[r²SCAN] HfCu₂Bi₂O₄Se₂ [No. 139]: hole mass (in the ab plane) = 0.85 m_e, hole mass (along c) = 0.99 m_e
[r²SCAN] ZnPtIrCa₂ [No. 44]: electrons per atom (filled shells, Ir 5d) = 8.7, band centre from the Fermi level (filled shells, Ir 5d) = -2.07 eV, electrons per atom (filled shells, Pt 5d) = 9.4, band centre from the Fermi level (filled shells, Pt 5d) = -3.19 eV, electrons per atom (filled shells, Zn 3d) = 10, band centre from the Fermi level (filled shells, Zn 3d) = -7.16 eV
[r2SCAN shifted to the HSE06 gap] TcNaCsF₆ [No. 163]: refractive index at 589 nm (across c) = 1.46, refractive index at 589 nm (along c) = 1.45
[r²SCAN] IrRhAsO₆ [No. 163]: site moments (Rh) = 0.08 μB, site moments (Ir) = 0.34 μB, site moments (O) = 0.06 μB
[r2SCAN shifted to the HSE06 gap] Ir₂BiO₆ [No. 162]: refractive index at 589 nm (across c) = 0.82, refractive index at 589 nm (along c) = 0.58
[r²SCAN] Ba2AlSn2 [Ibam]: states at the Fermi level = 0.51 per eV per atom
[r²SCAN] Cm2PN4 [Pnma]: energy of formation = -1.22 eV per atom
[r2SCAN+rVV10] K3NdAs2S8 [C2/c]: shear modulus = 10.6 GPa, Young's modulus = 26.8 GPa, Poisson ratio = 0.26, density = 2.91 g/cm³, hydrostatic bulk modulus = 17.6 GPa, universal anisotropy index = 0.65